DFT results

Compound & Symmetry & System & Method & Formation energy E$_{f}$ [eV] \\
\hline
RuTeS & P21/c & neutral Te vacancy, Te-rich & r2SCAN+rVV10 & 3.73 \\
CsCuLu$_{2}$Se$_{3}$Te & No. 63 & $\mathrm{V_{Te}}^{×}$, Te-rich chemical potentials & r2SCAN+rVV10 & 4.64 \\
Lu$_{2}$N$_{3}$Y & No. 71 & $\mathrm{V_{N}}^{×}$, N-rich chemical potentials & r2SCAN & 3.06 \\
LuNi$_{8}$Pd$_{10}$ScTi$_{4}$ & No. 99 & $\mathrm{V_{Ti}}^{×}$, Ti-rich chemical potentials & r2SCAN & 3.53 \\
O$_{14}$Ta$_{2}$Te$_{3}$ & No. 14 & $\mathrm{V_{O}}^{×}$, O-rich chemical potentials & r2SCAN & 2.38 \\
Bi2SiS4 & Ccce & neutral Bi vacancy, Bi-rich & r2SCAN+rVV10 & 0.57 \\
Hf$_{2}$N$_{3}$Rb & No. 139 & $\mathrm{V_{N}}^{×}$, N-rich chemical potentials & r2SCAN & 4.30 \\
Hf$_{3}$N$_{4}$Sc & No. 221 & $\mathrm{V_{N}}^{×}$, N-rich chemical potentials & r2SCAN & 3.59 \\
LuYAl2O6 & Pmn21 & neutral Lu vacancy, Lu-rich & r2SCAN & 13.83 \\
AcGaO$_{3}$ & No. 167 & $\mathrm{V_{O}}^{×}$, O-rich chemical potentials & HSE06 & 5.50 \\
O$_{13}$Si$_{4}$V$_{2}$ & No. 1 & $\mathrm{Vac_{O}}^{×}$, O-rich chemical potentials & r2SCAN & 2.33 \\
Mg4VO5 & R-3m & neutral Mg vacancy, Mg-rich & r2SCAN & 1.79 \\